Calculated properties

The reaction N-H* + AlMe2(OiPr) → N-AlMe(OiPr)* + CH4 (first ligand exchange) on β-phase Si3N4(0001) with surface group densities of 6.0 nm⁻² (NH2) and 6.0 nm⁻² (NH) (1.50 nm² surface cell) was studied in r2SCAN+rVV10, where its TS distance between the H and C atoms that become bonded equals 1.43 Å, its TS distance between the Al and N atoms that become bonded equals 1.89 Å, its TS bond length of the N–H bond that is cleaved equals 1.35 Å, its TS bond length of the Al–C bond that is cleaved equals 2.17 Å and its lower bound on the magnitude of the imaginary frequency at the transition state equals 1372 cm-1.
The reaction O-H* + HfCp2Me2 → O-Hf(C5H5)2Me* + CH4 (HfCp2Me2 = bis(cyclopentadienyl)dimethylhafnium) on methylated amorphous SiO2 (a model of SiOCH), with 2.8 Si-CH3 and 1.4 OH per nm² (1.45 nm² cell) was studied in r2SCAN+rVV10 (remark: one patch of a glass that a learned potential made; the slab may have a lower form), where its H–C separation at the saddle point for the bond that forms equals 1.55 Å, its Hf–O separation at the saddle point for the bond that forms equals 2.50 Å, its dTS(O–H) of the bond cleaved in the reaction equals 1.09 Å, its dTS(Hf–C) of the bond cleaved in the reaction equals 2.42 Å, its lower bound on ν_imag of the transition state equals 206 cm-1 and its zero-point correction to the TS energy referenced to the separated reactants equals 0.01 eV.
Within r2SCAN+rVV10, the reaction O-H* + RuCpEt(CO)2 → O-RuEt(CO)2* + CpH (RuCpEt(CO)2 = dicarbonyl(cyclopentadienyl)(ethyl)ruthenium) on amorphous Al2O3 surface with an OH density of 7.2 nm⁻² (1.11 nm² supercell) (remark: one patch of a glass that a learned potential made; the slab has a lower form) is found to have a H–C separation at the saddle point for the bond that forms of 1.37 Å, a Ru–O separation at the saddle point for the bond that forms of 2.98 Å, a dTS(O–H) of the bond cleaved in the reaction of 1.26 Å, a Ru-C interatomic distance at the TS geometry (min. of 5 bonds broken in the reaction) of 2.53 Å, a longest ruthenium–carbon distance in the transition state among the 5 such bonds broken in the reaction of 3.65 Å and a lower bound on ν_imag of the transition state of 1040 cm-1.
Within r2SCAN+rVV10, the reaction O-H* + (O)2GaMe* → (O)3Ga* + CH4 (later ligand exchange; following O-H* + GaMe3 → O-GaMe2* + CH4 and then O-H* + O-GaMe2* → (O)2GaMe* + CH4; the grafted Ga is bonded to two O and two OH of the surface) on hydroxylated β-Ga2O3 substrate, (010) face, OH site density 5.8 nm^-2 (terminal) and 5.8 nm^-2 (bridging) (1.37 nm² surface cell) is found to have a TS distance between the H and C atoms that become bonded of 1.37 Å, a TS bond length of the O–H bond that is cleaved of 1.31 Å, a TS bond length of the Ga–C bond that is cleaved of 2.22 Å and a lower bound on the magnitude of the imaginary frequency at the transition state of 1410 cm-1.
Within r2SCAN+rVV10, the reaction Si-H* + AlMe2(OiPr) → Si-AlMe(OiPr)* + CH4 (ligand exchange on a hydrogen-ended surface) on silicon (111) surface with one Si–H bond per top-layer atom (1.15 nm² supercell) is found to have a saddle-point distance R(H···C) of the bond formed in the reaction of 1.57 Å, a saddle-point distance R(Al···Si) of the bond formed in the reaction of 2.77 Å, a TS bond length of the scissile Si-H bond of 1.85 Å, a TS bond length of the scissile Al-C bond of 2.08 Å and a transition-state ν_imag (lower bound) of 1117 cm-1.
Within r2SCAN+rVV10, the reaction O-H* + Ru(EtCp)2 → O-Ru(EtCp)* + EtCpH (Ru(EtCp)2 = bis(ethylcyclopentadienyl)ruthenium) on amorphous TiO2 surface with an OH density of 4.1 nm⁻² (1.46 nm² supercell) (remark: one patch of a glass that a learned potential made) is found to have a H–C separation at the saddle point for the bond that forms of 1.11 Å, a Ru–O separation at the saddle point for the bond that forms of 2.92 Å, a dTS(O–H) of the bond cleaved in the reaction of 1.98 Å, a Ru-C interatomic distance at the TS geometry (min. of 5 bonds broken in the reaction) of 2.20 Å, a longest ruthenium–carbon distance in the transition state among the 5 such bonds broken in the reaction of 2.41 Å and a lower bound on ν_imag of the transition state of 174 cm-1.